{"compound": "IrPdGe", "space_group": "P4/nmm", "method": "DFT (LDA)", "density of states within about 0.2 eV of the Fermi energy [states/eV per atom]": 0.666}
{"compound": "In1 N6 Sc5", "space_group": "Cmmm", "system": "+3% shear strain between [100] and [001]", "method": "DFT-PBE", "remark": "doubtful: the gap is so narrow that the bands may be inverted", "hole effective mass (harmonic mean over directions) [mₑ]": 0.356}